DFT (PBE) predicts that ordered PbZr0.5Ti0.5O3 (space group I4mm, #107) (+1.5% axial strain along [001] at fixed cross-section) has a mean distance to the nearest neighbour of 2.050 Å, a shortest distance from Ti to its first shell of neighbours of 1.792 Å and a longest distance from Ti to its first shell of neighbours of 1.997 Å.
DFT (PBEsol) gives Sc3Si6N11 (space group P4bm, #100) (cell parameters taken from Y3Si6N11) a mean distance to the nearest neighbour of 1.796 Å and a mean distance from the Sc site to its first shell of neighbours of 2.369 Å.
DFT (PBEsol) predicts that dolomite (MgCaC2O6) ((0001) biaxial strain, ε_∥ = -3.6%, ε_⊥ = 0) has a mean distance to the nearest neighbour of 1.459 Å, a shortest distance from Ca to its first shell of neighbours of 2.291 Å and a longest distance from Ca to its first shell of neighbours of 2.291 Å.
DFT (PBE) gives ordered TlIn0.5Ga0.5Se2 (space group I-42m, #121) (+4.5% axial strain along [001] at fixed cross-section) a mean distance to the nearest neighbour of 2.766 Å, a shortest distance from Se to its first shell of neighbours of 2.492 Å and a longest distance from Se to its first shell of neighbours of 2.675 Å.